DFT results

[MS0] orthorhombic GeH3Cl (monochlorogermane) (space group No. 36), under 2 GPa (remark: doubtful): directionally averaged hole effective mass (harmonic mean) = 1.217 m0
[DFT-r2SCAN] rhombohedral Ga4B3Sb7 (space group No. 146): directionally averaged hole effective mass (harmonic mean) = 0.127 m0
[DFT-r2SCAN] orthorhombic Cd3MgS2Te2 (space group No. 25), +1.6% equibiaxial strain in (100), other strain components zero (remark: doubtful): directionally averaged hole effective mass (harmonic mean) = 0.344 m0
[DFT-PBEsol] tetragonal La2As4O8BrCl (space group No. 139) (remark: doubtful: the gap is so narrow that the bands may be inverted): directionally averaged hole effective mass (harmonic mean) = 0.959 m0
[DFT-PBEsol] orthorhombic MgCd3Se2Te2 (space group No. 35): directionally averaged hole effective mass (harmonic mean) = 0.218 m0, median optical transition energy = 4.528 eV
[DFT-r2SCAN] Al8As7Sb (space group I-42m): directionally averaged hole effective mass (harmonic mean) = 0.260 m0
[DFT-r2SCAN] triclinic C5H4N2O3S2 (space group No. 2), (001) plane strained biaxially by -3.6%: directionally averaged hole effective mass (harmonic mean) = 1.740 m0
[DFT-r2SCAN] Ga2Al5P7 (space group R3m), +2% uniaxial strain along [11-20]: directionally averaged hole effective mass (harmonic mean) = 0.362 m0, strain energy per atom = 3.431 meV atom⁻¹, uniaxial stress σ (positive in tension) = 2.702 GPa